Calculated properties

At the r²SCAN level, Ti2RhCu3 (Fddd, #70) shows an orbital-resolved DOS at EF for Ti 3d (eV⁻¹ per Ti atom) of 1.32, an orbital-resolved DOS at EF for Rh 4d (eV⁻¹ per Rh atom) of 0.33 and an orbital-resolved DOS at EF for Cu 3d (eV⁻¹ per Cu atom) of 0.13.